DFT results

compound & space group & system & functional & remark & result \\
\hline
SnSi$_{7}$Ge$_{3}$C$_{5}$ & Cm, No. 8 & - & LDA & doubtful: the cell and its end members may not have kept one structure & SnSi$_{7}$Ge$_{8}$–SnSi$_{7}$C$_{8}$ mixing energy (I$\bar{4}$m2 endmembers as reference) 417.2 meV atom⁻¹ \\
W2SeTe3 & Pm & Bi substituting for Te (site 1 of 6), 1 in 12 & PET-OMat-S (machine-learned potential) & doubtful: it includes the strain energy of another functional's geometry & substitution energy 1.1 eV \\
RuCoNiAl$_{6}$ (11$\bar{2}$0) & P3m1, No. 156 & d$_{slab}$ = 4.0 Å & PBEsol & - & surface energy 1.6 J m-2 \\
CsRbPdHgI$_{6}$ & I$\bar{4}$m2, No. 119 & - & PBEsol & doubtful: it includes the strain energy of another functional's geometry & Cs$_{2}$PdHgI$_{6}$–Rb$_{2}$PdHgI$_{6}$ mixing energy (I4/mmm endmembers as reference) -0.224 meV atom⁻¹ \\